{"formula": "substitutional Ta (Ru site, 0.2 Å deep) in Ru/Si-terminated RuSi(110) (CsCl prototype)", "xc": "rev-vdW-DF2", "height of the tantalum atom over the uppermost atoms of the pristine surface [Å]": 0.05, "deviation of the tantalum atom from the regular lattice position [Å]": 0.22, "nearest Ta–Si separation [Å]": 2.66, "nearest Ta–Ru separation [Å]": 2.91, "AIM atomic charge q_Ta [e]": 0.94, "maximum displacement of the host atoms [Å]": 0.18}
{"formula": "CoSi(100) slab with one Ta atom substituted at the Si site 4.4 Å below its Co/Si-terminated surface", "xc": "rev-vdW-DF2", "height of the tantalum atom over the uppermost atoms of the pristine surface [Å]": -4.31, "deviation of the tantalum atom from the regular lattice position [Å]": 0.12, "nearest Ta–Co separation [Å]": 2.43, "nearest Ta–Si separation [Å]": 2.72, "AIM atomic charge q_Ta [e]": 1.15, "maximum displacement of the host atoms [Å]": 0.26}